{"formula": "bixbyite In2O3", "sg": "Ia-3", "case": "C on O's site next to interstitial H, net spin 1 μB at charge +2 and 0 μB at charge +1", "xc": "HSE", "remark": "it has rearranged away from the named sites; one charge is never the lowest (negative U); a lower electronic state was found; the host also self-traps holes; such energies were too low in their lab check", "vertical emission energy for radiative hole capture at charge state +1 [eV]": 1.13}
{"formula": "C", "sg": "Fd-3m", "case": "Mo on C's site, charge -1, spin 1/2, about D2d symmetry, nucleus: C with 4 C at 1.50 to 1.56 Å, 2.59 Å from the atom with the most spin, mean of 8 alike", "xc": "HSE", "principal ¹³C hyperfine coupling constant of smallest magnitude [MHz]": 8.22, "A(¹³C) principal value (second largest in magnitude) [MHz]": 8.63, "largest-magnitude principal value of the ¹³C hyperfine tensor [MHz]": 12.3, "core-polarization contribution to the ¹³C isotropic hyperfine coupling constant [MHz]": -0.53}
{"formula": "fluorinated hexagonal (wurtzite) ZnO(101̄0) with a surface F density of 11.9 nm⁻²", "case": "surface Zn atom (bonded to O and 2 F, and to Cl of the adsorbate; 0.2 Å below the adsorbate-free surface's top heavy atom) beside intact adsorbed SiMe3Cl, adsorbed at an areal density of 0.75/nm²", "xc": "HSE06 ΔSCF on r²SCAN+rVV10 geometries", "remark": "its lab check passed, but had no case like this; the surface is metastable, as it has a lower form; its calibration, in a metal, may not carry over; at best metastable, as a reacted form is lower; a bond of the surface opens", "BE(Zn 2p3/2) relative to E_vac of the surface prior to adsorption (single-line experimental calibration) [eV]": 1028.94}
{"formula": "cation-deficient wurtzite ZnO with 4.17% of cation sites vacant to compensate In on 8.33% of cation sites", "case": "fully relaxed, single Zn₄₂In₄O₄₈ SQS", "xc": "LDA", "remark": "not checked against measurements", "static relative permittivity εr normal to c at constant strain": 9.72, "static dielectric constant along c at fixed strain": 12.97}